Computed values

CdDyFrSe3 [Cmcm, No. 63]; r2SCAN+rVV10; electron density-of-states effective mass 0.26 m0; CB effective density of states at 300 K 3.3e+18 cm⁻³; energy of the next conduction band above the lowest one 0.24 eV; effective mass of a hole (m*_h) 0.80 m0; hole density-of-states effective mass 1.2 m0; effective valence band density of states (300 K) 3.5e+19 cm⁻³
CuSO4 (copper sulphate) [C2/c, No. 15]; r2SCAN meta-GGA; electron density-of-states effective mass 18 m0; CB effective density of states at 300 K 1.9e+21 cm⁻³; E(next same-spin CB) − E(lowest CB) 3.42 eV; effective mass of a hole (m*_h) 6.4 m0; hole density-of-states effective mass 8.1 m0; effective valence band density of states (300 K) 5.7e+20 cm⁻³
Rb3ScF6 (rubidium hexafluoroscandate) [Fm-3m, No. 225]; r2SCAN meta-GGA; electron density-of-states effective mass 0.53 m0; CB effective density of states at 300 K 9.7e+18 cm⁻³; energy of the next conduction band above the lowest one 0.90 eV; effective mass of a hole (m*_h) 13 m0; hole density-of-states effective mass 31 m0; effective valence band density of states (300 K) 4.3e+21 cm⁻³
AcTlI [P-3m1, No. 164]; r2SCAN+rVV10; electron density-of-states effective mass 1.8 m0; CB effective density of states at 300 K 5.9e+19 cm⁻³; energy of the next conduction band above the lowest one 0.69 eV; effective mass of a hole (m*_h) 0.62 m0; hole density-of-states effective mass 0.54 m0; effective valence band density of states (300 K) 1e+19 cm⁻³
K3AgU3S8 [R-3m]; r2SCAN+rVV10; electron density-of-states effective mass 7.0 m0; CB effective density of states at 300 K 4.6e+20 cm⁻³; E(next same-spin CB) − E(lowest CB) 0.00 eV; spin splitting between the conduction band edges 0.87 eV; effective mass of a hole (m*_h) 5.2 m0; hole density-of-states effective mass 6.8 m0
CuLiCs2Cl4 [Fddd, No. 70]; r2SCAN+rVV10; electron density-of-states effective mass 0.41 m0; CB effective density of states at 300 K 6.6e+18 cm⁻³; energy of the next conduction band above the lowest one 0.94 eV; effective mass of a hole (m*_h) 9.1 m0; hole density-of-states effective mass 11 m0; effective valence band density of states (300 K) 9.7e+20 cm⁻³
tetragonal trithallium lead pentabromide; r2SCAN+rVV10; electron density-of-states effective mass 1.9 m0; CB effective density of states at 300 K 6.6e+19 cm⁻³; energy of the next conduction band above the lowest one 0.04 eV; effective mass of a hole (m*_h) 2.0 m0; hole density-of-states effective mass 3.0 m0; effective valence band density of states (300 K) 1.3e+20 cm⁻³
C36H12F4N4 [P-1]; r2SCAN+rVV10; electron density-of-states effective mass 4.1 m0; CB effective density of states at 300 K 2.1e+20 cm⁻³; energy of the next conduction band above the lowest one 2.17 eV; effective mass of a hole (m*_h) 2.8 m0; hole density-of-states effective mass 3.8 m0; effective valence band density of states (300 K) 1.9e+20 cm⁻³
K3PO3S [R3c]; r2SCAN meta-GGA; electron density-of-states effective mass 0.46 m0; CB effective density of states at 300 K 7.9e+18 cm⁻³; energy of the next conduction band above the lowest one 1.05 eV; effective mass of a hole (m*_h) 26 m0; hole density-of-states effective mass 22 m0; effective valence band density of states (300 K) 2.7e+21 cm⁻³
ThCdNa2S4 [P2/m, No. 10]; r2SCAN meta-GGA; electron density-of-states effective mass 1.3 m0; CB effective density of states at 300 K 3.7e+19 cm⁻³; energy of the next conduction band above the lowest one 0.23 eV; effective mass of a hole (m*_h) 1.1 m0; hole density-of-states effective mass 1.6 m0; effective valence band density of states (300 K) 5.1e+19 cm⁻³
Cs2(C6HO4Cl2)2(C6H2O4Cl2)·6H2O [P-1]; r2SCAN+rVV10; electron density-of-states effective mass 13 m0; CB effective density of states at 300 K 1.1e+21 cm⁻³; energy of the next conduction band above the lowest one 0.06 eV; effective mass of a hole (m*_h) 4.3 m0; hole density-of-states effective mass 6.0 m0; effective valence band density of states (300 K) 3.7e+20 cm⁻³
BaCa(CO3)2 (barium calcium carbonate) [P2_1/m, No. 11]; r2SCAN meta-GGA; electron density-of-states effective mass 2.1 m0; CB effective density of states at 300 K 7.6e+19 cm⁻³; energy of the next conduction band above the lowest one 0.03 eV; effective mass of a hole (m*_h) 3.0 m0; hole density-of-states effective mass 3.7 m0; effective valence band density of states (300 K) 1.8e+20 cm⁻³
Al2CeLaO6 [P4/mmm, No. 123]; r2SCAN+U; electron density-of-states effective mass 18 m0; CB effective density of states at 300 K 1.9e+21 cm⁻³; E(next same-spin CB) − E(lowest CB) 0.00 eV; spin splitting between the conduction band edges 0.21 eV; effective mass of a hole (m*_h) 34 m0; hole density-of-states effective mass 11 m0
BaMgZnV2O8 [Iba2]; r2SCAN meta-GGA; electron density-of-states effective mass 2.7 m0; CB effective density of states at 300 K 1.1e+20 cm⁻³; energy of the next conduction band above the lowest one 0.04 eV; effective mass of a hole (m*_h) 12 m0; hole density-of-states effective mass 14 m0; effective valence band density of states (300 K) 1.2e+21 cm⁻³
UThO4 [R-3m, No. 166]; r2SCAN+U; electron density-of-states effective mass 11 m0; CB effective density of states at 300 K 9.6e+20 cm⁻³; E(next same-spin CB) − E(lowest CB) 0.44 eV; spin splitting between the conduction band edges 0.78 eV; effective mass of a hole (m*_h) 5.7 m0; hole density-of-states effective mass 8.3 m0
ZnNaCsBr4 [P2_1/m, No. 11]; r2SCAN+rVV10; electron density-of-states effective mass 0.37 m0; CB effective density of states at 300 K 5.6e+18 cm⁻³; energy of the next conduction band above the lowest one 1.06 eV; effective mass of a hole (m*_h) 1.8 m0; hole density-of-states effective mass 3.4 m0; effective valence band density of states (300 K) 1.6e+20 cm⁻³